DFT results

SiO2 on pseudomorphic Si0.5Ge0.5(001) with the in-plane lattice constant of Si, Si dangling bond (backed by two Si and one Ge, a model of the Pb1 centre) near the interface, 1.0 Å into the Si0.5Ge0.5 from interface 1, total charge -1, reaction: Si-H + H in a bond of the channel → bare Si + H2 by r²SCAN (remark: one path at one site in one model; the bonds that change differ from those named; the products have a lower arrangement; the same calculation in HSE06 missed its lab check) -> energy of the final state relative to the neutral dangling bond alone, H2 in the gas and an electron at the conduction edge of Si0.5Ge0.5 0.03 eV